DFT results

Al4P2AsSb (Pmm2) was studied in r²SCAN, where its harmonic mean of the directional hole effective masses equals 0.369 m₀.

Al1 Ga1 O6 Sc2 (No. 146) was studied in LDA (remark: doubtful), where its harmonic mean of the directional hole effective masses equals 2.331 m₀.

Within GLLB-SC, SnO2 (P63mc) (remark: doubtful) is found to have a harmonic mean of the directional hole effective masses of 2.164 m₀.

ZnSiO3 (C2/m) was studied in PBEsol (remark: doubtful), where its harmonic mean of the directional hole effective masses equals 1.174 m₀.

Al2 La1 O12 Y5 (No. 8) was studied in RPBE (remark: doubtful), where its harmonic mean of the directional hole effective masses equals 2.012 m₀.

A sheet of 2H-SnS2 (P-3m1) (2 layers) was studied in PBE+D3(BJ), where its harmonic mean of the directional hole effective masses equals 0.435 m₀.

Cd6S5Te (P1) was studied in PBEsol (remark: doubtful), where its harmonic mean of the directional hole effective masses equals 0.250 m₀.

Mg3Zn2O5 (C2/m) was studied in PBE (remark: doubtful), where its harmonic mean of the directional hole effective masses equals 1.536 m₀.